Computed values

EuCoF₆ in P1̄, no. 2
functional: r2SCAN+U
density of states effective mass for electrons: 18 m_0
effective DOS Nc (T = 300 K): 1.9e+21 cm⁻³
spacing of the two lowest conduction bands in the spin channel of the CBM: 0.89 eV
effective mass (holes): 31 m_0
hole DOS mass mdh: 17 m_0
valence-band effective DOS at 300 K: 1.8e+21 cm⁻³

Ca₅NbN₄F₂ in Amm2, no. 38
functional: r2SCAN
density of states effective mass for electrons: 0.96 m_0
effective DOS Nc (T = 300 K): 2.4e+19 cm⁻³
spacing of the two lowest conduction bands in the spin channel of the CBM: 0.48 eV
effective mass (holes): 1.7 m_0
hole DOS mass mdh: 1.6 m_0
valence-band effective DOS at 300 K: 5.2e+19 cm⁻³

Cs₂LiMn(CN)₆ in C2/m, no. 12
functional: r2SCAN
density of states effective mass for electrons: 3.9 m_0
effective DOS Nc (T = 300 K): 1.9e+20 cm⁻³
spacing of the two lowest conduction bands in the spin channel of the CBM: 0.00 eV
ΔE from CBM to opposite-spin CBM: 2.63 eV
effective mass (holes): 4.9 m_0
hole DOS mass mdh: 2.7 m_0

Mg₂MnTcN₄ in P2, no. 3
functional: r2SCAN
density of states effective mass for electrons: 2.8 m_0
effective DOS Nc (T = 300 K): 1.2e+20 cm⁻³
spacing of the two lowest conduction bands in the spin channel of the CBM: 0.16 eV
ΔE from CBM to opposite-spin CBM: 0.00 eV
effective mass (holes): 0.80 m_0
hole DOS mass mdh: 0.94 m_0

Li₃PbMnO₆ in P1, no. 1
functional: r2SCAN
density of states effective mass for electrons: 14 m_0
effective DOS Nc (T = 300 K): 1.3e+21 cm⁻³
spacing of the two lowest conduction bands in the spin channel of the CBM: 1.19 eV
effective mass (holes): 5.6 m_0
hole DOS mass mdh: 5.2 m_0
valence-band effective DOS at 300 K: 3e+20 cm⁻³

Rb₂KHg₃F₁₂ in P1̄, no. 2
functional: r2SCAN
density of states effective mass for electrons: 6.6 m_0
effective DOS Nc (T = 300 K): 4.2e+20 cm⁻³
spacing of the two lowest conduction bands in the spin channel of the CBM: 0.62 eV
ΔE from CBM to opposite-spin CBM: 0.47 eV
effective mass (holes): 15 m_0
hole DOS mass mdh: 9.4 m_0

Sr₄PaN₄ in C2/m, no. 12
functional: r2SCAN+rVV10
density of states effective mass for electrons: 7.2 m_0
effective DOS Nc (T = 300 K): 4.8e+20 cm⁻³
spacing of the two lowest conduction bands in the spin channel of the CBM: 0.50 eV
effective mass (holes): 5.1 m_0
hole DOS mass mdh: 6.5 m_0
valence-band effective DOS at 300 K: 4.1e+20 cm⁻³

Rb₄RuO₅ in C2, no. 5
functional: r2SCAN
density of states effective mass for electrons: 11 m_0
effective DOS Nc (T = 300 K): 9.4e+20 cm⁻³
spacing of the two lowest conduction bands in the spin channel of the CBM: 0.04 eV
effective mass (holes): 31 m_0
hole DOS mass mdh: 15 m_0
valence-band effective DOS at 300 K: 1.5e+21 cm⁻³

Rb2Hg3UBr6 in C2/m
functional: r2SCAN+rVV10
density of states effective mass for electrons: 7.5 m_0
effective DOS Nc (T = 300 K): 5.1e+20 cm⁻³
spacing of the two lowest conduction bands in the spin channel of the CBM: 0.39 eV
ΔE from CBM to opposite-spin CBM: 1.01 eV
effective mass (holes): 3.5 m_0
hole DOS mass mdh: 2.2 m_0

Ba₂ZnFe₂F₁₄ in Pc, no. 7
functional: r2SCAN+U
density of states effective mass for electrons: 8.5 m_0
effective DOS Nc (T = 300 K): 6.2e+20 cm⁻³
spacing of the two lowest conduction bands in the spin channel of the CBM: 0.00 eV
ΔE from CBM to opposite-spin CBM: 1.77 eV
effective mass (holes): 20 m_0
hole DOS mass mdh: 9.6 m_0

CuRuO(AsO4) in P-1
functional: r2SCAN
density of states effective mass for electrons: 2.2 m_0
effective DOS Nc (T = 300 K): 8.3e+19 cm⁻³
spacing of the two lowest conduction bands in the spin channel of the CBM: 0.42 eV
effective mass (holes): 4.0 m_0
hole DOS mass mdh: 8.9 m_0
valence-band effective DOS at 300 K: 6.7e+20 cm⁻³

BaRh(SO₄)₂ in P1̄, no. 2
functional: r2SCAN
density of states effective mass for electrons: 14 m_0
effective DOS Nc (T = 300 K): 1.3e+21 cm⁻³
spacing of the two lowest conduction bands in the spin channel of the CBM: 0.08 eV
effective mass (holes): 18 m_0
hole DOS mass mdh: 11 m_0
valence-band effective DOS at 300 K: 9e+20 cm⁻³

Sc₆AtO₁₂ in R3̄, no. 148
functional: r2SCAN
density of states effective mass for electrons: 18 m_0
effective DOS Nc (T = 300 K): 1.9e+21 cm⁻³
spacing of the two lowest conduction bands in the spin channel of the CBM: 2.85 eV
hole DOS mass mdh: 23 m_0
valence-band effective DOS at 300 K: 2.8e+21 cm⁻³
ΔE to next VB (same spin): 0.82 eV

Cs₅N₂I₄ in P2/m, no. 10
functional: r2SCAN+rVV10
density of states effective mass for electrons: 3.2 m_0
effective DOS Nc (T = 300 K): 1.4e+20 cm⁻³
spacing of the two lowest conduction bands in the spin channel of the CBM: 0.23 eV
effective mass (holes): 29 m_0
hole DOS mass mdh: 12 m_0
valence-band effective DOS at 300 K: 1e+21 cm⁻³

La₆OsCl₁₁ in C2/m, no. 12
functional: r2SCAN+rVV10
density of states effective mass for electrons: 11 m_0
effective DOS Nc (T = 300 K): 9.7e+20 cm⁻³
spacing of the two lowest conduction bands in the spin channel of the CBM: 0.53 eV
effective mass (holes): 5.4 m_0
hole DOS mass mdh: 7.8 m_0
valence-band effective DOS at 300 K: 5.4e+20 cm⁻³

La₆IrBr₁₀ in P1̄, no. 2
functional: r2SCAN+rVV10
density of states effective mass for electrons: 8.7 m_0
effective DOS Nc (T = 300 K): 6.4e+20 cm⁻³
effective mass (holes): 2.0 m_0
hole DOS mass mdh: 1.9 m_0
valence-band effective DOS at 300 K: 6.5e+19 cm⁻³

Rb₂MgCrF₆ in I4/mmm, no. 139
functional: r2SCAN+U
density of states effective mass for electrons: 5.1 m_0
effective DOS Nc (T = 300 K): 2.9e+20 cm⁻³
spacing of the two lowest conduction bands in the spin channel of the CBM: 2.60 eV
ΔE from CBM to opposite-spin CBM: 1.22 eV
effective mass (holes): 26 m_0
hole DOS mass mdh: 18 m_0

Cs₆Br₅ in C2/m, no. 12
functional: r2SCAN+rVV10
density of states effective mass for electrons: 2.2 m_0
effective DOS Nc (T = 300 K): 8.4e+19 cm⁻³
spacing of the two lowest conduction bands in the spin channel of the CBM: 0.49 eV
effective mass (holes): 2.7 m_0
hole DOS mass mdh: 2.5 m_0
valence-band effective DOS at 300 K: 9.8e+19 cm⁻³

K4AmF10 in C2/m
functional: r2SCAN
density of states effective mass for electrons: 27 m_0
effective DOS Nc (T = 300 K): 3.5e+21 cm⁻³
spacing of the two lowest conduction bands in the spin channel of the CBM: 0.00 eV
hole DOS mass mdh: 18 m_0
valence-band effective DOS at 300 K: 1.8e+21 cm⁻³
ΔE to next VB (same spin): 0.52 eV

CoV₃O₈ in P1, no. 1
functional: r2SCAN+U
density of states effective mass for electrons: 3.9 m_0
effective DOS Nc (T = 300 K): 2e+20 cm⁻³
spacing of the two lowest conduction bands in the spin channel of the CBM: 0.09 eV
ΔE from CBM to opposite-spin CBM: 0.22 eV
effective mass (holes): 4.9 m_0
hole DOS mass mdh: 5.9 m_0

Tl₂CrCl₃F in Cmmm, no. 65
functional: r2SCAN+U+rVV10
density of states effective mass for electrons: 0.36 m_0
effective DOS Nc (T = 300 K): 5.4e+18 cm⁻³
spacing of the two lowest conduction bands in the spin channel of the CBM: 0.54 eV
effective mass (holes): 4.3 m_0
hole DOS mass mdh: 9.5 m_0
valence-band effective DOS at 300 K: 7.3e+20 cm⁻³

CaMn2AsO4 in C2
functional: r2SCAN+U
density of states effective mass for electrons: 1.4 m_0
effective DOS Nc (T = 300 K): 4.2e+19 cm⁻³
spacing of the two lowest conduction bands in the spin channel of the CBM: 0.28 eV
effective mass (holes): 1.4 m_0
hole DOS mass mdh: 1.4 m_0
valence-band effective DOS at 300 K: 4e+19 cm⁻³